Computed values

| crystal | symmetry | case | functional | remark | result |
|---|---|---|---|---|---|
| Nd4Ni3MnO12 | P-1 | gap: HSE06, wavelength: 633, thickness: 200 | r2SCAN+U | 4f levels left out | calculated Kane energy EP of the lowest direct interband transition 0.42 eV |
| CaFe3Ti4O12 | Im-3 | - | r2SCAN+U | - | calculated Kane energy EP of the lowest direct interband transition 0.00 eV; calculated energy of the absorption threshold above the fundamental gap 0.38 eV; birefringence Δn at 589 nm 0.000; refractive index at 589 nm 2.91 |
| Sc₂Mo₃O₁₂ | No. 60 | - | DFT (r2SCAN) | - | calculated Kane energy EP of the lowest direct interband transition 0.16 eV |
| Ba₈Mn₈O₂₁ | No. 6 | gap: HSE06, wavelength: 589, thickness: 500 | r2SCAN+U | - | calculated Kane energy EP of the lowest direct interband transition 0.00 eV |
| wolframite-type ScTaO₄ | No. 13 | - | DFT (r2SCAN) | - | calculated Kane energy EP of the lowest direct interband transition 0.33 eV |
| Pb3(BO3)2 | P-1 | - | DFT (r2SCAN) | - | calculated Kane energy EP of the lowest direct interband transition 0.05 eV |
| BaGe₂O₅ | No. 55 | - | DFT (r2SCAN) | - | calculated Kane energy EP of the lowest direct interband transition 0.00 eV |
| LiCdInSe₃ | No. 8 | - | r2SCAN+rVV10 | - | calculated Kane energy EP of the lowest direct interband transition 2.16 eV |
| spinel MgSc2Se4 | Fd-3m | gap: HSE06, wavelength: 589, thickness: 500 | DFT (r2SCAN) | - | calculated Kane energy EP of the lowest direct interband transition 0.07 eV |
| monoclinic As₂Te₃ | - | - | r2SCAN+rVV10 | - | calculated Kane energy EP of the lowest direct interband transition 2.27 eV |
| Cu₂MgSiTe₄ | No. 121 | - | r2SCAN+rVV10 | - | calculated Kane energy EP of the lowest direct interband transition 5.41 eV |
| Al4C2SeS | I-4 | - | DFT (r2SCAN) | - | calculated Kane energy EP of the lowest direct interband transition 0.01 eV |
| K₂ZnO₂ | No. 72 | gap: HSE06, wavelength: 589, thickness: 500 | DFT (r2SCAN) | - | calculated Kane energy EP of the lowest direct interband transition 0.97 eV |
| Rb₂SbF₅ | No. 63 | gap: HSE06, wavelength: 589, thickness: 500 | DFT (r2SCAN) | - | calculated Kane energy EP of the lowest direct interband transition 0.04 eV |
| LiCdBO3 | P-1 | gap: HSE06, wavelength: 589, thickness: 500 | DFT (r2SCAN) | - | calculated Kane energy EP of the lowest direct interband transition 0.00 eV |
| ordered AlAs₀.₅P₀.₅ | No. 115 | - | DFT (r2SCAN) | - | calculated Kane energy EP of the lowest direct interband transition 0.02 eV |
| ordered Cd₀.₅Zn₀.₅GeP₂ | No. 82 | gap: HSE06, wavelength: 589, thickness: 500 | r2SCAN+rVV10 | - | calculated Kane energy EP of the lowest direct interband transition 3.44 eV |
| KSr₂TaO₅ | No. 140 | - | DFT (r2SCAN) | - | calculated Kane energy EP of the lowest direct interband transition 0.44 eV |
| CuAu-ordered Ga₀.₅Al₀.₅As | - | - | DFT (r2SCAN) | - | calculated Kane energy EP of the lowest direct interband transition 8.58 eV |
| ordered In₀.₅Al₀.₅N | No. 26 | - | r2SCAN+rVV10 | - | calculated Kane energy EP of the lowest direct interband transition 2.62 eV |
| CaHg(CO₃)₂ | No. 148 | - | DFT (r2SCAN) | - | calculated Kane energy EP of the lowest direct interband transition 0.05 eV |
| LuMoO₄ | No. 15 | - | DFT (r2SCAN) | - | calculated Kane energy EP of the lowest direct interband transition 0.00 eV |
| Ag2CdSiTe4 | I-42m | - | DFT (r2SCAN) | - | calculated Kane energy EP of the lowest direct interband transition 3.92 eV |
| defect chalcopyrite ZnGa2S4 | I-4 | - | DFT (r2SCAN) | - | calculated Kane energy EP of the lowest direct interband transition 10.37 eV |
| Cs₂LiTaTe₄ | No. 70 | - | r2SCAN+rVV10 | - | calculated Kane energy EP of the lowest direct interband transition 0.19 eV |
| TiSn2O4 | P42/mbc | gap: HSE06, wavelength: 589, thickness: 500 | DFT (r2SCAN) | - | calculated Kane energy EP of the lowest direct interband transition 0.25 eV |
| 4H-ZnS | No. 186 | gap: G0W0, wavelength: 589, thickness: 500 | DFT (r2SCAN) | - | calculated Kane energy EP of the lowest direct interband transition 7.21 eV |
| Tl₂SeBr₄ | No. 139 | gap: HSE06, wavelength: 589, thickness: 500 | DFT (r2SCAN) | - | calculated Kane energy EP of the lowest direct interband transition 0.00 eV |
| MgGa₂GeN₄ | No. 121 | - | DFT (r2SCAN) | - | calculated Kane energy EP of the lowest direct interband transition 3.86 eV |
| BaTi₆O₁₃ | No. 2 | gap: HSE06, wavelength: 589, thickness: 500 | DFT (r2SCAN) | - | calculated Kane energy EP of the lowest direct interband transition 0.00 eV |
| α-BiFeO₃ | - | gap: G0W0, wavelength: 193, thickness: 500 | DFT (r2SCAN) | - | calculated Kane energy EP of the lowest direct interband transition 0.01 eV |
| LaCrOS₂ | No. 62 | - | DFT (r2SCAN) | - | calculated Kane energy EP of the lowest direct interband transition 0.00 eV |